Computed values

otherwise clean Si(001)-(2×1) surface, band of the Si-Cl stretch of Cl bonded to Si (mixed with the motion of the slab's own bonds; one mode per cell) at the reacting site before the step Cl* + H* → HCl(g) (at neighbouring atoms of two dimers in one row (Si-Cl and Ge-H)), 2.4 nm² cell
functional: r2SCAN+rVV10
harmonic frequency: 525 cm⁻¹
harmonic wavenumber after deuteration (H → D): 525 cm⁻¹